DFT results

Formula  Symmetry  Case  Functional  Remark  Principal ¹⁹F hyperfine value (smallest in size) [MHz]  Principal ¹⁹F hyperfine value (middle in size) [MHz]  Principal ¹⁹F hyperfine value (largest in size) [MHz]  Core-polarization part of the isotropic ¹⁹F hyperfine coupling [MHz]
HfO2  Pca21  F on O's site next to N on O's site, charge -1, spin 1/2, on the O site with 3 Hf at a mean 2.10 Å and the O site with 4 Hf at a mean 2.18 Å, about C1 symmetry, nucleus: F with 3 Hf at 2.15 to 2.31 Å, part of the defect, 2.15 Å from the atom with the most spin  hybrid DFT (HSE06)  this charge is never the stable one; the electron may be partly the host's own; in a test radical the isotropic part was over 25% off the all-electron value  6.18  -7.20  -8.90  -0.87